Q: What does r2SCAN meta-GGA give for ordered In₀.₅Ga₀.₅Sn₃ (space group No. 123)?
A: The size of the Ga NMR quadrupolar coupling CQ is 6.72 MHz and the Ga NQR frequency ν_NQR (highest line) is 3.36 MHz.

Q: What does r2SCAN+rVV10 give for SbAs₃ (space group No. 166)?
A: The electron occupation of the 5s subshell per antimony atom is 1.8, the Sb 5s-band center vs. EF (occupied states) is -9.45 eV, the electron occupation of the 5p subshell per antimony atom is 2.9, the Sb 5p-band center vs. EF (occupied states) is -4.00 eV, the electron occupation of the 4s subshell per arsenic atom is 1.8 and the As 4s-band center vs. EF (occupied states) is -11.28 eV.